[HSE06 hybrid DFT] SrPbN2 (space group I-42d, No. 122): calculated direct band gap = 1.207 eV
[ωB97X] ordered K0.5Rb1.5PtH2 (space group P-4m2, No. 115), -1.6% uniaxial strain along [100]: calculated direct band gap = 6.857 eV